Calculated properties

formula & space group & case & method & remark & result \\
\hline
Si-Si scission by F⁻(aq) (Si model cluster: SiH$_{2}$(OH)-SiH$_{3}$) & - & 3 further explicit waters, etchant at 1 mol/L, associative path & ωB97M-V/SMD//B3LYP-D4 & this method missed its lab check; the change with temperature is unreliable & Gibbs free energy barrier at 80 °C (largest rise from the reactants or any preceding minimum) 58.2 kJ/mol; per-bond log10 TST rate (rate in s⁻¹) for 1 M etchant at T = 80 °C 4.3 \\
amorphous multicomponent oxide with In, Ga and Zn cations in a mole ratio of 5:1:3 & - & Zn atom (bonded to 5 O at 1.93 to 2.37 Å), defect-free, quenched sample 2 & r²SCAN with semicore states & such values missed their lab check; a learned potential made the glass & ⁶⁷Zn quadrupole coupling constant (C_Q) 16.6 MHz \\
Sr-doped polar orthorhombic HfO$_{2}$ (Pca2₁) with Sr on 3.12% of cation sites and charge-compensating vacancies on 1.56% of O sites & - & stress-free, one quasi-random Hf31SrO63 cell, uniform polarization reversal through the tetragonal structure & r²SCAN+rVV10 & this method missed its lab check; real films switch at far lower fields & homogeneous-switching coercive field from the path's steepest slope, forward 15.9 MV/cm; intrinsic coercive field from max. dE/dP along the path, backward switching 12.0 MV/cm \\
low quartz (silica) & - & complex of a gallium dopant on a silicon site and a carbon dopant on an oxygen site, charge 0, spin 1/2, about C1 symmetry, nucleus: Si with 3 O at 1.61 to 1.62 Å and 1 C at 1.83 Å, 1.83 Å from the atom with the most spin & DD-PBE0 on HSE06 geometries & the isotropic part lacks core polarization & Si-29 contact hyperfine constant 54.1 MHz; ²⁹Si anisotropic hyperfine parameter b (with A∥ = a + 2b) -3.39 MHz \\
oxidation of GeH(SiH$_{3}$)(OH)-H (a cluster analogue of SiGe) at its Ge-H bond by ethaneperoxoic acid in aqueous media & - & 3 further explicit waters, etchant at 1 mol/L, one-step oxidation & LC-ωPBE-D3(BJ)/SMD//B3LYP-D4 & this method missed its lab check & G(reactant complex) − G(separated reactants) at 25 °C 21.4 kJ/mol; free-energy barrier from the separated reactants for formation of the Ge–O and H–O bonds with cleavage of the Ge–H and O–O bonds at 25 °C 144.2 kJ/mol; G$_{rel}$ of the product complex (25 °C, reference: infinitely separated reactants) -365.5 kJ/mol \\
orthorhombic hafnium oxide & Pca2$_{1}$ & migration of the tantalum interstitial, path: the lowest for long-range travel along one line, charge +2 & DFT-PBEsol & depends on the cell's size; a rival form or path lies close; the supercell may bias an open shell's anisotropy; not checked against measurements & lowest principal component of the activation elastic dipole tensor, transition state minus the orientation average of the ground state (positive if the crystal expands) -5.8 eV; intermediate principal value of the saddle-point elastic dipole tensor relative to the orientation-averaged ground state (positive = expansive) 7.8 eV; largest principal value of the saddle-point elastic dipole tensor relative to the orientationally averaged ground-state dipole tensor (positive for lattice expansion) 11.0 eV \\
H$_{2}$O(a) → OH(a) + H(a) on the Ir(211) facet & - & - & r²SCAN+rVV10//rev-vdW-DF2 & not checked against measurements & reaction energy relative to isolated adsorbed species, without coadsorbate interactions -0.84 eV \\
MoCl$_{4}$ on O-precovered Mo(110) (6.2 O/nm²) & - & 1.12 nm² cell & rev-vdW-DF2 & the layer rearranges into a higher form than its reference, and a lower one may exist; it may split as it lands & q$_{ads}$ (Bader) -1.34 e; Δφ on adsorption 0.00 eV; upper end of the adsorbate's harmonic vibrational spectrum 303 cm⁻¹ \\